According to PET-OMat-S (machine-learned potential), YCuAg₃Zn₂ in Fmm2 has a shear modulus (Hill average) of 20.74 GPa, a Young's modulus (Hill average) of 57.71 GPa, a highest zone-centre vibration of the computed cell of 213.3 cm⁻¹, an energy of mixing from YCu4Zn2 and YAg4Zn2 in the I4/mmm structure of 15.86 meV/atom, a Poisson's ratio (Hill average) of 0.391 and a longitudinal speed of sound in a polycrystal of 3.773 km/s. At the PET-OMat-S (machine-learned potential) level, AgTaTe₃ in Cmcm shows a shear modulus (Hill average) of 21.97 GPa, a Young's modulus (Hill average) of 57.34 GPa, a Poisson's ratio (Hill average) of 0.305, a longitudinal speed of sound in a polycrystal of 3.048 km/s, a transverse speed of sound in a polycrystal of 1.615 km/s and an elastic Debye temperature of 180.3 K. At the MACE-MPA-0 (machine-learned potential) level, NaBeN in P63/mmc shows a shear modulus (Hill average) of 60.53 GPa, a Young's modulus (Hill average) of 149.5 GPa, an elastic constant C11 of 261.8 GPa, an elastic constant C12 of 73.81 GPa, an elastic constant C13 of 22.02 GPa and an elastic constant C33 of 141.4 GPa. According to PBEsol, Cs₆OS₂ in P-3m1 has a shear modulus (Hill average) of 6.82 GPa, a Young's modulus (Hill average) of 18.24 GPa, an elastic constant C11 of 31.58 GPa, an elastic constant C12 of 10.88 GPa, an elastic constant C13 of 13.94 GPa and an elastic constant C33 of 27.96 GPa. At the PBEsol level, In3Al2AsSb4 in R3m shows a shear modulus (Hill average) of 24.10 GPa, a Young's modulus (Hill average) of 62.09 GPa, an elastic constant C11 of 85.14 GPa, an elastic constant C12 of 33.25 GPa, an elastic constant C13 of 27.64 GPa and an elastic constant C33 of 92.30 GPa. At the PET-OMat-S (machine-learned potential) level, Y₂ZnFe₃ in R-3m shows a shear modulus (Hill average) of 34.43 GPa, a Young's modulus (Hill average) of 89.58 GPa, an elastic constant C11 of 147.2 GPa, an elastic constant C12 of 61.58 GPa, an elastic constant C13 of 39.71 GPa and an elastic constant C33 of 110.9 GPa. At the SevenNet-0 (machine-learned potential) level, K₂TiRuC₆ in Fm-3m shows a shear modulus (Hill average) of 40.30 GPa, a Young's modulus (Hill average) of 109.3 GPa, an elastic constant C11 of 217.3 GPa, an elastic constant C12 of 80.23 GPa, an elastic constant C44 of 27.83 GPa and a Poisson's ratio (Hill average) of 0.355. According to MACE-MPA-0 (machine-learned potential), ZrCr₂SiC₄ in P3m1 has a shear modulus (Hill average) of 44.11 GPa, a Young's modulus (Hill average) of 116.7 GPa, an elastic constant C11 of 241.7 GPa, an elastic constant C12 of 127.9 GPa, an elastic constant C13 of 96.91 GPa and an elastic constant C33 of 85.91 GPa. According to PET-OMat-S (machine-learned potential), BePb2Sn3Te6 in C2/m has a shear modulus (Hill average) of 12.56 GPa, a Young's modulus (Hill average) of 32.50 GPa, a Poisson's ratio (Hill average) of 0.294, a longitudinal speed of sound in a polycrystal of 2.561 km/s, a transverse speed of sound in a polycrystal of 1.382 km/s and an elastic Debye temperature of 143.9 K. At the SevenNet-0 (machine-learned potential) level, Ag₃AlIn₂Te₆ in C2 shows a shear modulus (Hill average) of 10.54 GPa, a Young's modulus (Hill average) of 28.84 GPa, a Poisson's ratio (Hill average) of 0.368, a longitudinal speed of sound in a polycrystal of 3.036 km/s, a transverse speed of sound in a polycrystal of 1.387 km/s and an elastic Debye temperature of 143.7 K. At the PBEsol level, Ga₂BAlN₃As in Pm shows a shear modulus (Hill average) of 97.46 GPa, a Young's modulus (Hill average) of 244.3 GPa, a highest zone-centre vibration of the computed cell of 876.5 cm⁻¹, a Poisson's ratio (Hill average) of 0.254, a longitudinal speed of sound in a polycrystal of 7.564 km/s and a transverse speed of sound in a polycrystal of 4.346 km/s. In experiments on BaO (cubic, Fm-3m), the shear modulus is 36 GPa (single crystal, 298 K, Hill average from single-crystal moduli). In experiments on BaO (rock salt, Fm-3m), the Poisson's ratio is 0.297 (298 K, adiabatic, Hill average of single-crystal constants, ultrasonic pulse), the longitudinal speed of sound is 4.528 km/s (296 K, adiabatic, Hill average of single-crystal constants, ultrasonic pulse) and the transverse speed of sound is 2.43 km/s (298 K, adiabatic, Hill average of single-crystal constants, ultrasonic pulse). According to PET-OMAD-S (machine-learned potential), BaO in F-43m has a shear modulus (Hill average) of 3.01 GPa, a Young's modulus (Hill average) of 8.85 GPa, an energy relative to the rocksalt structure of 63.76 meV/atom, a Poisson's ratio (Hill average) of 0.470, a longitudinal speed of sound in a polycrystal of 3.303 km/s and a transverse speed of sound in a polycrystal of 0.779 km/s. According to MACE-MPA-0 (machine-learned potential), Ba₂CdBiAs in Cmc2₁ has a shear modulus (Hill average) of 14.53 GPa, a Young's modulus (Hill average) of 36.87 GPa, a highest zone-centre vibration of the computed cell of 141.4 cm⁻¹, an energy of mixing from Ba2CdBi2 and Ba2CdAs2 in the Cmc21 structure of -4.537 meV/atom, a Poisson's ratio (Hill average) of 0.269 and a longitudinal speed of sound in a polycrystal of 2.768 km/s. According to N12, Pt₇Ag in Fm-3m has a shear modulus (Hill average) of 73.08 GPa, a Young's modulus (Hill average) of 199.1 GPa, an elastic constant C11 of 312.4 GPa, an elastic constant C12 of 205.7 GPa, an elastic constant C44 of 90.18 GPa and a Poisson's ratio (Hill average) of 0.362. According to HSE06, SnPb₅Te₆ in P-31m has a shear modulus (Hill average) of 21.55 GPa, a Young's modulus (Hill average) of 54.97 GPa, a highest zone-centre vibration of the computed cell of 108.5 cm⁻¹, an energy of mixing from PbTe and SnTe in the P63/mmc structure of 1.940 meV/atom, a Poisson's ratio (Hill average) of 0.275 and a longitudinal speed of sound in a polycrystal of 3.017 km/s. At the HSE06 level, Rb₂NaMgF₆ in Fm-3m shows a shear modulus (Hill average) of 13.13 GPa, a Young's modulus (Hill average) of 35.40 GPa, an elastic constant C11 of 57.78 GPa, an elastic constant C12 of 29.47 GPa, an elastic constant C44 of 12.48 GPa and a Poisson's ratio (Hill average) of 0.348. According to SevenNet-0 (machine-learned potential), Mg₂Cd₂ZnSe₅ in Imm2 has a shear modulus (Hill average) of 16.56 GPa, a Young's modulus (Hill average) of 44.48 GPa, a Poisson's ratio (Hill average) of 0.343, a longitudinal speed of sound in a polycrystal of 3.947 km/s, a transverse speed of sound in a polycrystal of 1.931 km/s and an elastic Debye temperature of 214.1 K. At the SevenNet-l3i5 (machine-learned potential) level, RuPd5 in P-62m shows a shear modulus (Hill average) of 52.69 GPa, a Young's modulus (Hill average) of 145.2 GPa, an elastic constant C11 of 277.4 GPa, an elastic constant C12 of 178.6 GPa, an elastic constant C13 of 141.4 GPa and an elastic constant C33 of 299.9 GPa. According to PET-OMat-S (machine-learned potential), HfZrN2 in P4/mmm has a shear modulus (Hill average) of 131.7 GPa, a Young's modulus (Hill average) of 335.4 GPa, an energy relative to the P63/mmc structure of 24.93 meV/atom, a Poisson's ratio (Hill average) of 0.274, a longitudinal speed of sound in a polycrystal of 6.374 km/s and a transverse speed of sound in a polycrystal of 3.559 km/s. At the SevenNet-l3i5 (machine-learned potential) level, LiNbO3-type MgTiO₃ shows a shear modulus (Hill average) of 65.15 GPa, a Young's modulus (Hill average) of 171.3 GPa, an elastic constant C11 of 283.6 GPa, an elastic constant C12 of 124.1 GPa, an elastic constant C13 of 86.60 GPa and an elastic constant C33 of 238.0 GPa. At the PBEsol level, SrTlO₆I in P312 shows a shear modulus (Hill average) of 33.55 GPa, a Young's modulus (Hill average) of 88.47 GPa, an elastic constant C11 of 168.6 GPa, an elastic constant C12 of 99.77 GPa and an elastic constant C13 of 46.50 GPa. At the PET-OMat-S (machine-learned potential) level, MoIr₂CuAl₄ in P4mm shows a shear modulus (Hill average) of 73.00 GPa, a Young's modulus (Hill average) of 192.2 GPa, an elastic constant C11 of 255.2 GPa, an elastic constant C12 of 143.4 GPa, an elastic constant C13 of 145.1 GPa and an elastic constant C33 of 205.5 GPa. According to PET-OMAD-S (machine-learned potential), Pt₂Cu₅Ag in I4/mmm has a shear modulus (Hill average) of 55.07 GPa, a Young's modulus (Hill average) of 149.0 GPa, a highest zone-centre vibration of the computed cell of 253.6 cm⁻¹, a Poisson's ratio (Hill average) of 0.353, a longitudinal speed of sound in a polycrystal of 4.308 km/s and a transverse speed of sound in a polycrystal of 2.055 km/s. At the PET-MAD-S 1.6+D3(BJ) (machine-learned potential) level, In₇P₂Sb₅ in R3m shows a shear modulus (Hill average) of 21.74 GPa, a Young's modulus (Hill average) of 56.81 GPa, an elastic constant C11 of 81.45 GPa, an elastic constant C12 of 33.18 GPa, an elastic constant C13 of 29.90 GPa and an elastic constant C33 of 92.77 GPa. At the PET-OMAD-S (machine-learned potential) level, Sc3N2S in Immm shows a shear modulus (Hill average) of 102.7 GPa, a Young's modulus (Hill average) of 251.3 GPa, a Poisson's ratio (Hill average) of 0.224, a longitudinal speed of sound in a polycrystal of 8.359 km/s, a transverse speed of sound in a polycrystal of 4.988 km/s and an elastic Debye temperature of 697.8 K. According to SevenNet-0 (machine-learned potential), Rb₂LaYO₄ in P2/m has a shear modulus (Hill average) of 34.34 GPa, a Young's modulus (Hill average) of 88.45 GPa, a highest zone-centre vibration of the computed cell of 455.4 cm⁻¹, a Poisson's ratio (Hill average) of 0.288, a longitudinal speed of sound in a polycrystal of 4.755 km/s and a transverse speed of sound in a polycrystal of 2.595 km/s. At the SevenNet-0 (machine-learned potential) level, SrRh₂B₂N in I4/mmm shows a shear modulus (Hill average) of 38.11 GPa, a Young's modulus (Hill average) of 107.2 GPa, an elastic constant C11 of 211.4 GPa, an elastic constant C12 of 195.7 GPa, an elastic constant C13 of 153.1 GPa and an elastic constant C33 of 291.7 GPa. According to PET-OMat-S (machine-learned potential), LaLu₄AgS₈ in R3m has a shear modulus (Hill average) of 18.42 GPa, a Young's modulus (Hill average) of 50.07 GPa, an elastic constant C11 of 83.97 GPa, an elastic constant C12 of 42.71 GPa, an elastic constant C13 of 45.11 GPa and an elastic constant C33 of 103.9 GPa. At the PET-OMat-S (machine-learned potential) level, Li₂RbPSe₂S₂ in Fmm2 shows a shear modulus (Hill average) of 12.75 GPa, a Young's modulus (Hill average) of 32.67 GPa, a highest zone-centre vibration of the computed cell of 518.4 cm⁻¹, an energy of mixing from Li2RbPS4 and Li2RbPSe4 in the I-42m structure of 5.547 meV/atom, a Poisson's ratio (Hill average) of 0.281 and a longitudinal speed of sound in a polycrystal of 3.765 km/s. At the PET-OMat-S+D3(BJ) (machine-learned potential) level, Cu₂ZnI₃Cl in Cm shows a shear modulus (Hill average) of 12.41 GPa, a Young's modulus (Hill average) of 32.74 GPa, a highest zone-centre vibration of the computed cell of 235.3 cm⁻¹, an energy of mixing from Cu2ZnI4 and Cu2ZnCl4 in the P-42m structure of 15.53 meV/atom, a Poisson's ratio (Hill average) of 0.319 and a longitudinal speed of sound in a polycrystal of 2.996 km/s. According to PBEsol, half-Heusler LiZnSb has a shear modulus (Hill average) of 28.97 GPa, a Young's modulus (Hill average) of 72.20 GPa, an elastic constant C11 of 76.86 GPa, an elastic constant C12 of 32.60 GPa and an elastic constant C44 of 34.70 GPa. According to PET-OMAD-S (machine-learned potential), HfTa2AlC4 in Pmmm has a shear modulus (Hill average) of 182.7 GPa, a Young's modulus (Hill average) of 448.6 GPa, a Poisson's ratio (Hill average) of 0.228, a longitudinal speed of sound in a polycrystal of 6.659 km/s, a transverse speed of sound in a polycrystal of 3.955 km/s and an elastic Debye temperature of 587.4 K.